When Fe3O4 (Fd-3m) is measured, the ordered moment is 3.82 μB (single crystal, for Fe, 298 K, A (tetrahedral) site, 1.2% Ti, room temperature uncertain).
Task: estimate the DFT-LDA result for magnetite (Fe3O4) (space group Fd-3m).
Answer: DOS near EF (about ±0.4 eV) 0.830 states/eV per atom, degree of spin polarisation around EF -29.81 % and largest local magnetic moment (spin contribution) 4.070 μ_B

Q: What does r²SCAN give for neutral V_Si (site 3 of 3) in ordered Si0.5Ge0.125Sn0.375 (space group #25) (pure-element reservoirs, 32-atom supercell)?
A: The energy of formation is 2.0 eV.

Task: estimate the r2SCAN+SOC result for Sc_Y in Ba2YPdO6 (space group #225) (1 of 4 replaced).
Answer: DOS near EF (about ±0.4 eV) 0.758 states/eV per atom

Task: estimate the SOGGA11 result for Ni3Si (space group #194).
Answer: DOS near EF (about ±0.4 eV) 0.824 states/eV per atom

Task: estimate the GGA-PBEsol result for Cl_O (1-fold site) in ordered Ba0.5Sr0.5SO4 (space group #164) (1 of 24 replaced).
Answer: net spin magnetization integrated over the cell 1 μ_B and largest local magnetic moment (spin contribution) 0.269 μ_B

Q: What does PET-OMAD-S (machine-learned potential) give for C_Se (site 1 of 4) in 4Hc-TaSe2 (space group #186) (1 of 24 replaced) (remark: doubtful: it includes the strain energy of another functional's geometry)?
A: The substitutional energy is 2.8 eV.

Task: estimate the r²SCAN result for ordered CdAl0.5In1.5O4 (space group #166).
Answer: ΘD (elastic) 407.4 K

Q: What does GGA-PBEsol give for Sc2AlIn3N6 (space group P31m)?
A: The static dielectric constant is 12.

Task: estimate the r²SCAN result for neutral V_O (next to 1 Ni and 1 Sb) in Ba3NiSb2O9 (space group #164) (30 atoms per supercell).
Answer: mean outward displacement of first-shell atoms from the defect site 0.045 angstrom and largest atomic shift in the host crystal 0.247 angstrom

Q: What does GGA-PBEsol give for BaGdO3 (space group #167)?
A: The min. optical phonon freq. at Γ (imag. as negative) is -42.23 cm-1.

Task: estimate the GGA-PBEsol result for Sr4RhAg (space group C2/c).
Answer: ΘD (elastic) 154.8 K

Q: What does GGA-PBEsol give for Pt_Cu (site 2 of 2) in kesterite-type Cu2ZnGeTe4 (1 of 8 replaced)?
A: The substitutional energy is 0.4 eV.

Q: What does r2SCAN+rVV10 give for a nanosheet of ordered GaSe0.5S0.5 (space group #6) (1L)?
A: The direction-averaged hole mass mh (harmonic mean) is 3.044 m_0.

Task: estimate the r2SCAN+D3(BJ)-ATM result for Li_Hg (site 2 of 3) in Hg3Zn3SeTe5 (space group #6) (1 of 6 replaced).
Answer: substitutional energy -1.0 eV

Q: What does HSEsol give for a (010)-oriented slab of Ag2AlF5 (thickness ≈ 14 Å, indices referred to the ordered cell, Cl substituted for the outermost F)?
A: The conduction band minimum below the vacuum level is 5.7 eV.

Task: estimate the r²SCAN result for the (110) surface of LiTaIrAl (space group F-43m) (6.5 Å film).
Answer: work function φ 3.8 eV